Simulation summary

Formula & Symmetry & Theory & Heat of formation [eV per atom] \\
\hline
K2NaNpO4 & P2/m & r2SCAN+U & -2.5 \\
ordered Sr0.5Ca0.5GeN2 & I-4 & DFT (r2SCAN) & -0.7 \\